Simulation summary

| Compound | Space group | Case | Functional | Distance from the Re atom to its nearest neighbour, As (charge +1) [Å] | Displacement of the Re atom from the lattice site (charge +1) [Å] | Distance from the Re atom to its nearest neighbour, As (charge 0) [Å] | Displacement of the Re atom from the lattice site (charge 0) [Å] | Distance from the Re atom to its nearest neighbour, As (charge -1) [Å] | Displacement of the Re atom from the lattice site (charge -1) [Å] |
|---|---|---|---|---|---|---|---|---|---|
| Al4Sb3As | P-43m | Re on Al's site, an ordered alloy | DD-RSH-CAM | 2.48 | 0.22 | 2.43 | 0.05 | 2.54 | 0.16 |